{"compound": "ordered Mg0.375Zn0.625O", "space_group": "Imm2, no. 44", "method": "rigid-ion Morse (force field)", "average volume per atom [Å^3/atom]": 12.3}